DFT results

compound & space group & functional & compression modulus [GPa] \\
\hline
YScZnIn & P42/mmc & HISS & 70 \\
Eu5Pd2 & C2/c & PET-OMat-S (machine-learned potential) & 28 \\
rhombohedral LiLuSe₂ & R-3m & HSE06 & 45 \\
SrCaPd6Ga & Cm & PET-OMAD-S (machine-learned potential) & 106 \\
hexagonal PtPd₅ & P-6m2 & EAM (force field) & 209 \\
tetragonal BaCu₂P₂ & I4/mmm & PBEsol & 75 \\
IrCo4 & I4/m & PET-OMat-S (machine-learned potential) & 135 \\
orthorhombic Sc₃Ru₂Co & Cmmm & PBEsol & 148 \\
tetragonal ordered Hf₀.₅Zr₀.₅NbSn & I4mm & PET-OMat-S (machine-learned potential) & 123 \\
tetragonal Y₅SnS₄ & I4/m & MACE-MPA-0 (machine-learned potential) & 77 \\
tetragonal B₄Si₄Ge₄AsP₃ & P-4 & PET-OMat-S (machine-learned potential) & 104 \\
monoclinic SnPbHgO₂Cl₂ & Cm & MACE-MPA-0 (machine-learned potential) & 23 \\
monoclinic Al₃PAs₂ & C2/m & r2SCAN & 96 \\
orthorhombic ordered Zn₀.₅Cd₀.₅S₀.₂₅Se₀.₅Te₀.₂₅ & Amm2 & PBEsol & 56 \\
GaAl2BN4 & I-4 & PBEsol & 230 \\
tetragonal ordered K₀.₂Na₀.₈I & I4/mmm & PET-MAD-S 1.6+D3(BJ) (machine-learned potential) & 18 \\
Fe2Co4PdPt5 & Cm & EAM (force field) & 210 \\
rhombohedral SrTiSb₂ & R-3m & PBEsol & 57 \\
triclinic SmLu₃S₈ & P1 & SevenNet-0 (machine-learned potential) & 84 \\
monoclinic ordered YAuSi₀.₂₅Ge₀.₇₅ & Cm & PBEsol & 106 \\
orthorhombic InCu₃O₂ & Cmce & PBEsol & 58 \\
Lu4S5O3 & Cm & HSE06 & 86 \\
ZrPdAg & P63/mmc & PBEsol & 148 \\
monoclinic Sc₆Bi₃Te₂S & C2/m & PET-MAD-S 1.6 (machine-learned potential) & 62 \\